Computed values

[LDA] Ti2SiC (No. 123): bulk modulus = 179 GPa
[PET-OMAD-S (machine-learned potential)] rock-salt LiF: bulk modulus = 85 GPa; vs observed: bulk modulus 70 GPa (isothermal, extrapolated to 0 K)
[GGA-PBEsol] Ba3Tl2O5Se (No. 123): bulk modulus = 64 GPa
[MACE-MPA-0 (machine-learned potential)] LaAgGaIn (F-43m): bulk modulus = 57 GPa
[PET-OMat-S (machine-learned potential)] FeCoSi4 (No. 97): bulk modulus = 169 GPa
[SevenNet-0 (machine-learned potential)] La2PdSi (No. 38): bulk modulus = 62 GPa
[PET-OMAD-S (machine-learned potential)] Mg5HgS2Se2Te2 (No. 1): bulk modulus = 45 GPa
[PET-MAD-S 1.6 (machine-learned potential)] BaPbWO6 (No. 149): bulk modulus = 82 GPa
[GFN1-xTB (tight binding)] Sn5Ge4Si3 (No. 156): bulk modulus = 58 GPa
[rev-vdW-DF2] CaHfPt2Sn (No. 119): bulk modulus = 109 GPa
[GGA-PBEsol] Fr6H2Br3Cl (Cm): bulk modulus = 11 GPa
[PET-OMAD-S (machine-learned potential)] NiSc (Pm-3m): bulk modulus = 111 GPa